Simulation summary

[rev-vdW-DF2] α-cristobalite SiO2(101) with a single-silanol density of 4.9 nm⁻², band of the Mo-O stretch of O bonded to Mo (one mode per cell) at the reacting site after the step O-H* + MoOCl4 → O-MoOCl3* + HCl, computational cell 1.6 nm² in area (remark: such values missed their lab check in r2SCAN+rVV10; the product may have lower forms): harmonic wavenumber = 1019 cm-1
[r²SCAN] low-density amorphous InGaZnO4 (4.75 g/cm³), Ga atom (neighbours O at 1.79, 1.80 and 1.84 Å; nearest metal Zn at 2.85 Å; 1.9 Å from the defect) at an O vacancy (charge +1; the missing O was bonded to 2 In and 1 Ga; nearest metals In at 1.6 Å, Ga at 1.9 Å, Zn at 2.5 Å, In at 2.8 Å and Ga at 3.0 Å) (remark: not checked against measurements; a learned potential made the glass; this method's Ga and In couplings were 30 to 70% too small in two measured radicals; the isotropic part lacks core polarization; this form is never the stable one in HSE06): isotropic ⁶⁹Ga hyperfine coupling = 381 MHz, principal ⁶⁹Ga hyperfine value (smallest in size) = 337 MHz, principal ⁶⁹Ga hyperfine value (middle in size) = 339 MHz, principal ⁶⁹Ga hyperfine value (largest in size) = 467 MHz